DFT results

Task: estimate the r2SCAN meta-GGA result for KNaTe in P63mc.
Answer: high-frequency dielectric constant 4.09, frequency of the lowest Γ-point optical mode 59 cm⁻¹ and highest Γ-point phonon frequency including LO–TO splitting 195 cm⁻¹

Task: estimate the GGA-PBEsol result for Ni3Cd2S2 (nickel cadmium sulfide) in R-3m.
Answer: 300 K nanowire resistivity for a square cross section 8 nm on a side 26.7 micro-ohm cm

Q: What does PBE, from the optical spectrum give for Y2RuH2 (yttrium ruthenium hydride) in I4/mmm (wavelength: 633, thickness: 10)?
A: The plasma frequency ω_p of the free electrons is 3.43 eV.

Task: estimate the r2SCAN meta-GGA result for ordered PtGa0.75Al0.25 in R3.
Answer: mean atomic volume 14.8 Å3/atom

Task: estimate the r2SCAN+rVV10 result for KSnClF2 in P2_1/m.
Answer: ΔH_f -2.35 eV per atom

Q: What does GGA-PBEsol give for MgCdGa intermetallic in F-43m?
A: The logarithmically averaged phonon energy ħω_log is 12.4 meV and the λ⟨ω²⟩ is 92 meV².

Q: What does r2SCAN meta-GGA give for CsHTe·H2O in Cm?
A: The calculated energy gap is 3.32 eV.

Q: What does r2SCAN meta-GGA give for TlThSe (thallium thorium selenide) in P4/nmm?
A: The mean atomic volume is 27.1 Å3/atom.

Task: estimate the r2SCAN+rVV10 result for LiFeSe2 (lithium iron selenide) in I-42d.
Answer: effective mass of electrons 2.22 m₀

Q: What does r2SCAN meta-GGA give for BaCdC8 (barium cadmium carbide) in Pmmm?
A: The mass per unit volume is 4.57 g/cc, the E_coh per atom is 6.42 eV per atom and the DOS(E_F) is 0.239 per eV per atom.

Q: What does r2SCAN meta-GGA give for Ba2ThMn2As4 (barium thorium manganese arsenide) in R-3m?
A: The ΔH_f is -1.21 eV per atom.

Task: estimate the r2SCAN+rVV10 result for NaGaBr4 (sodium gallium bromide) in I4_1/a.
Answer: frequency of the lowest-lying optical mode 33 cm⁻¹, highest Γ-point phonon frequency including LO–TO splitting 291 cm⁻¹ and vibrational frequency of sodium moving in phase with its own copies 110 cm⁻¹

Q: What does r2SCAN meta-GGA give for ZrMnSi in Pnma?
A: The mean atomic volume is 16.2 Å3/atom.

Task: estimate the r2SCAN+D4 result for Cd(OH)2 in P-3m1.
Answer: net spin moment 0.00 μ_B/atom

Task: estimate the time-dependent LDA result for BaH2S2 in R-3m.
Answer: TDDFT principal electron energy-loss peak position 22.8 eV

Task: estimate the r2SCAN meta-GGA result for K2NbO3(OH) in Cc.
Answer: net spin moment 0.00 μ_B/atom